First-principles data

formula  symmetry  case  functional  remark  result
gaseous NiOI  -  name: iodooxonickel  G0W0@ωB97X-D3(BJ)//ωB97X-D3(BJ)  not checked against measurements  binding energy of occupied level 13, counted from the highest, with levels of like energy grouped 14.1 eV; binding energy of occupied level 14, counted from the highest, with levels of like energy grouped 15.6 eV; binding energy of occupied level 15, counted from the highest, with levels of like energy grouped 15.9 eV; binding energy of occupied level 16, counted from the highest, with levels of like energy grouped 16.3 eV; binding energy of occupied level 17, counted from the highest, with levels of like energy grouped 21.0 eV; binding energy of occupied level 18, counted from the highest, with levels of like energy grouped 21.1 eV
theta-aluminum oxide  -  N substituting for O, on the O site with 3 Al neighbours at a mean 1.83 Å, net spin 1 μB at charge +2 and 0 μB at charge +1, in a metastable form at charge +1  DD-r2SCAN + one-dimensional multiphonon theory with HSE06 coupling  the repulsion is overstated; such values missed their lab check badly, and real capture can be far faster  direct multiphonon hole capture cross-section at 300 K, charge state +1 3.1e-23 cm²
TiTaN2  I41/amd, tetragonal  vacancy-assisted diffusion of substitutional Fe on N sites, an ordered alloy  RPBE on r2SCAN geometries  not checked against measurements; activation energies built on it missed their lab check  energy barrier for migration parallel to [010] 2.00 eV; upper limit on the migration energy for diffusion in all three dimensions 2.03 eV; energy of the highest solute–vacancy exchange transition state above the lowest-energy solute–vacancy pair 0.93 eV
MoH2Cp2 adsorbed on Mo(321) precovered with 10.8 NH per nm²  -  1.67 nm² cell  rev-vdW-DF2  a pose with a barely broken bond is lower; an adsorbed state may be short-lived  q_ads (Bader) -0.01 e; work function change upon adsorption, ΔΦ 0.07 eV; highest unscaled harmonic adsorbate frequency ω_max 3171 cm⁻¹